Calculated properties

Compound, Space group, Theory, Formation energy [eV/atom]
GaY3, Pm-3m, DFT-r2SCAN, -0.26
TiZnLu2O6, R-3, DFT-r2SCAN, -3.18
BiP3S6, P21/m, r²SCAN+D3(BJ), -0.16
ScK2H5, P4/mmm, SevenNet-0 (machine-learned potential), -0.27
CaGeTeSe, P2/m, DFT-r2SCAN, -0.98
CaCuAl, P-62m, OFR2, -0.24
InAuScLi, F-43m, DFT-r2SCAN, -0.70
ZnCu2SiO4, C2/m, BEEF-vdW, -1.46
O1-NiO2, P-3m1, RPA@r²SCAN, -0.72
Mg3Cd2HgTe6, P3m1, r²SCAN+SOC, -0.74
Nb2LuLaO8, I-4, DFT-PBEsol, -3.18
Ga3PAsSb, P3m1, r²SCAN+SOC, -0.34